Within r2SCAN, carbon [#227] (under (110)[001] shear, all other stress components relaxed) is found to have a strain normal to the plane (at 19.2% shear strain) of 3.3 % and a strain normal to the plane (at 20.1% shear strain) of 3.8 %. Within HSE06 + Boltzmann transport with a constant mean free path, CaCoSi [#129] (r2SCAN-relaxed structure) (remark: the same calculation in r2SCAN missed its lab check; without dispersion, so weakly bound layers or chains may lie too far apart) is found to have an apparent carrier density from the size of the mean Hall coefficient at 295 K of 1.84 ×10²² cm⁻³ and a Hall mobility at 295 K per nm of mean free path of 2.03 cm²/(V s). Al-doped rutile TiO<sub>2</sub> with 1 Al replacing Ti and 1 interstitial H per 8 formula units (lowest-energy configuration found, (110) film under -2% biaxial strain, space group P1) was studied in LDA (remark: not checked against measurements), where its strain energy relative to the stress-free cell equals 42.2 meV per formula unit and its mean in-plane stress (positive if tensile) equals -11.7 GPa. a Ga dangling bond (backed by three N) with Si in place of the Ga near the interface of Al2O3 on Al0.25Ga0.75N(0001) (0.8 Å into the Al0.25Ga0.75N from interface 1, the Ga face, (0001), of Al0.25Ga0.75N against Al2O3) was studied in r2SCAN (remark: one site in one model; the same calculation in HSE06 missed its lab check), where its transition level above valence band of Al0.25Ga0.75N (+1/0) equals 2.16 eV. Within scalar-relativistic LDA, a two-atom system of uncharged Br and Pt in free space (b = 0 trajectory on the lowest electronic state found, as a function of relative translational energy) (remark: not checked against measurements) is found to have a distance of closest approach (at 300 eV) of 0.932 Å, a distance of closest approach (at 1000 eV) of 0.692 Å and a distance of closest approach (at 3000 eV) of 0.510 Å. Within ωB97X-D3(BJ), gaseous SiClI3⁺ (doublet, rearranged, cation of: chlorotriiodosilane) is found to have a zero-point energy of 0.139 eV, a lowest harmonic wavenumber of 62 cm-1 and a highest harmonic wavenumber of 651 cm-1. the gas-phase ion-pair formation e⁻ + Hmmp → CH3OCHC(CH3)2OH⁺ + H⁻ + e⁻ (parent molecule: 1-methoxy-2-methyl-2-propanol) was studied in r2SCAN-D4//ωB97X-D3(BJ) (remark: not checked against measurements), where its thermochemical threshold energy at 0 K equals 9.61 eV. Within r2SCAN-D4//ωB97X-D3(BJ), the reaction SiH(SH)(g) → Si(SH)(g) + H(g) (remark: not checked against measurements) is found to have a bond dissociation energy at 0 K of 3.05 eV. A Ga atom (bonded to 5 O at 1.86 to 1.96 Å) in amorphous InGaZnO4 (defect-free, quenched sample 6) was studied in r2SCAN with semicore states (remark: such values missed their lab check; a learned potential made the glass), where its quadrupole coupling C_Q of ⁷¹Ga equals 12.0 MHz. Within ωB97X-D3(BJ), the gas-phase silylation Ir(acac)(CO)2 + SiHCl3 → Ir(SiCl3)(CO)2 + Hacac (Hacac: acetylacetone (enol), acac: acetylacetonate) is found to have a transition-state entropy at 298 K and 1 bar (relative to the separated reactants, singlet path, step 1 of 2) of -175.0 J/(mol K) and a zero-point contribution to the transition-state enthalpy (relative to the separated reactants, singlet path, step 1 of 2) of -1.6 kJ/mol. The reaction SiH2Cl2(g) → SiH2Cl* + Cl* (dissociative adsorption) at the two atoms of one dimer (bare Si and bare Si) on otherwise H-covered Si0.25Ge0.75(001)-2×1 (2.51 nm² cell) was studied in transition-state theory on HSE06-D3(BJ)//r2SCAN+rVV10 with a ωB97M-V cluster correction (remark: r2SCAN+rVV10 missed its lab check on barriers; one random arrangement of the alloy), where its log10 of the rate of crossing the barrier in s⁻¹ (from the gas at 1 Torr, per free site, 300 °C) equals 4.0, its log10 of the rate of crossing the barrier in s⁻¹ (from the gas at 1 Torr, per free site, 400 °C) equals 3.6, its log10 of the rate of crossing the barrier in s⁻¹ (from the gas at 1 Torr, per free site, 500 °C) equals 3.3, its log10 of the rate constant of crossing the barrier in s⁻¹ (from the adsorbed state, 300 °C) equals 10.3, its log10 of the rate constant of crossing the barrier in s⁻¹ (from the adsorbed state, 400 °C) equals 10.5 and its log10 of the rate constant of crossing the barrier in s⁻¹ (from the adsorbed state, 500 °C) equals 10.6. Within HSE06, (Mn_MoV_Se) pair in suspended monolayer 2H-MoSe<sub>2</sub> (remark: such sites, shapes and spins missed their lab check) is found to have a distance from the Mn atom to its nearest neighbour, Se (charge -2) of 2.45 Å and a Bader charge of the Mn atom (charge -2) of 1.02 e. gaseous B2Br4 (name: diboron tetrabromide) was studied in binary-encounter-Bethe (BEB) theory on Hartree-Fock orbitals with an ωB97M-V threshold (remark: not checked against measurements), where its total electron-impact ionization cross section at 12 eV equals 0.477 Å², its total electron-impact ionization cross section at 15 eV equals 3.03 Å², its total electron-impact ionization cross section at 20 eV equals 7.80 Å², its total electron-impact ionization cross section at 30 eV equals 13.6 Å², its total electron-impact ionization cross section at 50 eV equals 17.8 Å² and its total electron-impact ionization cross section at 70 eV equals 18.2 Å². the gas-phase addition of H2O to WOF4 to form W(OH)2F4 was studied in r2SCAN-D4//ωB97X-D3(BJ) (remark: not checked against measurements), where its reaction enthalpy at 298 K equals -33.9 kJ/mol. Within PBE0-D3(BJ)//ωB97X-D3(BJ), the gas-phase dissociative electron attachment e⁻ + ZnMe2(PMe3) → ZnMe(PMe3)⁻ (as loosely held pieces) + CH3 (remark: not checked against measurements) is found to have a thermochemical threshold energy at 0 K of 2.39 eV. A Fe interstitial defect in β-silicon nitride (q = +1, 3 unpaired spins) was studied in r2SCAN, where its distance from Fe to N (the 6 nearest N) equals 2.44 Å and its stretching force constant between Fe and N (the 6 nearest N) equals 0.2 eV/Å². Within r2SCAN with a full core hole, an O atom (neighbours Ga at 1.81 Å (which has 5 O), In at 2.08 Å (5 O), In at 2.09 Å (6 O)) in amorphous ternary oxide containing indium and gallium in a mole ratio of 3 to 1 (melt-quench model no. 1, without defects, 1 eV smearing, energy calibration from the experimental ZnO peak position) (remark: such values missed their lab check; a learned potential made the glass) is found to have an onset of the O K-edge absorption (where the cross-section reaches 0.25 Mb) of 531.96 eV, a centroid of the O K-edge absorption (over 528 to 548 eV) of 538.80 eV, a peak energy of the O K-edge absorption (1st of 3 peaks) of 534.8 eV, a peak energy of the O K-edge absorption (2nd of 3 peaks) of 540.2 eV and a peak energy of the O K-edge absorption (3rd of 3 peaks) of 543.3 eV. Within r2SCAN-D4//ωB97X-D3(BJ), gaseous HfCl2(NH2) (name: amidodichlorohafnium) (remark: not checked against measurements) is found to have a vertical ionization energy of 7.39 eV, an adiabatic ionization energy of 7.12 eV, a vertical electron affinity of 0.64 eV, an adiabatic electron affinity of 0.74 eV and an anion vertical detachment energy of 0.99 eV. Within r2SCAN+rVV10, ZrCl4 adsorbed on amorphous SiO2 with 4.1 F per nm² (coverage 0.69 per nm², intact) (remark: one small patch, and a learned potential made the glass; the surface is metastable, as it has a lower form) is found to have a deformation energy of the surface of 0.04 eV, a deformation energy of the adsorbate of 0.11 eV, an interaction energy of the deformed adsorbate and surface of -0.79 eV, a nonlocal dispersion term of the adsorption energy of -0.43 eV, a zero-point energy change on adsorption of 0.02 eV and a highest harmonic wavenumber of the adsorbate of 424 cm-1. tetragonal (P42/nmc) ZrO2 with Mo on 12.5% of the cation sites and compensating vacancies on 6.25% of the cation sites (stress-free, one quasi-random Zr26Mo4O64 cell) was studied in HSE06 (remark: the same calculation in r2SCAN+rVV10 missed its lab check; the tetragonal cell is distorted, and is tetragonal only on average), where its mean static permittivity (at fixed strain) equals 32.1, its lowest principal static permittivity (at fixed strain) equals 25.8, its middle principal static permittivity (at fixed strain) equals 32.9 and its highest principal static permittivity (at fixed strain) equals 37.7. Within RPBE ΔSCF on r2SCAN+rVV10 geometries, a Si atom (in C3H9Si; bonded to 3 C, and to Si of the surface) of reacted SiMe3F (split into C3H9Si (on Si) and F (on Si)) on bare (010) surface of NiSi (space group Pnma, b < a and b < c) (adsorbate coverage of 0.89 per nm²) (remark: not checked against measurements; the thin slab distorts; the surface is metastable, as it has a lower form; other products may be lower) is found to have a core-level Si 2p3/2 binding-energy shift (relative to Si bonded to F and 3 C in gaseous SiMe3F, after adding the adsorbate-free surface's work function) of -2.91 eV. wurtzite AlN with 8.33% Sr and 8.33% Ge on the cation sublattice (unstressed, disorder represented by a single Al<sub>40</sub>Sr<sub>4</sub>Ge<sub>4</sub>N<sub>48</sub> quasirandom cell) was studied in LDA, where its static permittivity perpendicular to c (at fixed strain) equals 9.11 and its static permittivity along c (at fixed strain) equals 11.50. N_O in amorphous In-Ga-Zn-O (In:Ga:Zn = 1:4:1) (at the oxygen position bound to gallium at 1.85, 1.90 and 2.13 Å and to zinc at 2.20 Å before defect formation) was studied in DD-PBE0 (remark: a learned potential made the glass; not checked against measurements, and a related check on crystals missed; a single hole may be bound too weakly; one site in one model), where its transition level below conduction band (0/-1) equals 1.57 eV and its transition level above valence band (0/-1) equals 2.44 eV. Within RPBE//r2SCAN+rVV10, the reaction SiH2Cl2(g) → SiHCl2* + H* (dissociative adsorption) at facing atoms of two dimer rows (bare Si and bare Si) on unpassivated, adsorbate-free Si(001) surface, 2×1 (2.36 nm² supercell) (remark: r2SCAN+rVV10 missed its lab check on barriers; a state with two lone dangling bonds may have a lower, spin-polarized form) is found to have an activation barrier (from the adsorbed state) of 0.18 eV, a transition-state energy (relative to the separated reactants) of 0.60 eV, a reverse barrier of 1.85 eV and an overall barrier (largest rise from any state to a later one) of 0.60 eV.